Crystal, Case, Method, Remark, 0 K bond dissociation energy [eV]
gas-phase dissociation AlMe2Br → AlMe2 + Br, -, PBE0-D3(BJ)//ωB97X-D3(BJ), not checked against measurements, 4.48
gas-phase dissociation TeH(NEtMe) → Te(NEtMe) + H, -, CCSD(T)//ωB97X-D3(BJ), not checked against measurements, 2.53
H atom loss from gaseous SiH3(OAc) to form SiH2(OAc), -, r²SCAN-D4//ωB97X-D3(BJ), not checked against measurements, 3.77
gas-phase dissociation Si(allyl)F3 → SiF3 + allyl, -, CCSD(T)//ωB97X-D3(BJ), not checked against measurements, 3.64
the gas-phase dissociation SiMe2Br2 → SiMe2Br + Br, -, ωB97M-V//ωB97X-D3(BJ), not checked against measurements, 4.16
F atom loss from gaseous SF4Br to form SF3Br, -, PBE0-D3(BJ)//ωB97X-D3(BJ), "not checked against measurements; a species has a lower, rearranged form; the neutral has a lower form", 1.58
the gas-phase dissociation NEt3 → NEt2 + C2H5, parent molecule: triethylamine, B2GP-PLYP-D3(BJ)//ωB97X-D3(BJ), not checked against measurements, 3.05
gas-phase dissociation Si(nPr)F3 → SiF3 + nPr, -, PBE0-D3(BJ)//ωB97X-D3(BJ), not checked against measurements, 4.03